Computed values

| formula | symmetry | case | functional | remark | E$_{surf}$ [J m-2] |
|---|---|---|---|---|---|
| Rh$_2$Pt | No. 139 | (100)-oriented surface, 8.1 Å film | r²SCAN | - | 2.48 |
| Mg$_2$Ga | No. 194 | (0001)-oriented surface, 21.6 Å film | HSE12 | doubtful: it includes the strain energy of another functional's geometry | 0.58 |
| TiMo$_2$Ga$_2$ | No. 127 | (100)-oriented surface, 6.7 Å film | HSE06 | doubtful: it includes the strain energy of another functional's geometry | 2.89 |
| ScNbO$_4$ | No. 12 | (110)-oriented surface, 7.4 Å film | MS-B86bl | doubtful: it includes the strain energy of another functional's geometry | 0.50 |
| MgY2HfO6 | P21/c | (010) surface, 11.3 Å film | r²SCAN | - | 1.51 |
| YbIn$_3$ | No. 221 | (111)-oriented surface, 13.2 Å film | PBEsol | - | 0.84 |
| TaWN | No. 129 | (100)-oriented surface, 9.2 Å film | r2SCAN+SOC | - | 3.62 |
| Mn$_2$SnF$_6$ | No. 162 | (11-20)-oriented surface, 11.1 Å film | LDA | doubtful: it includes the strain energy of another functional's geometry | 0.45 |